DFT results

| Formula | Symmetry | Functional | Formation energy [eV per atom] |
|---|---|---|---|
| monoclinic ZrMoN2 | C2/m, no. 12 | DFT (PBEsol) | -1.10 |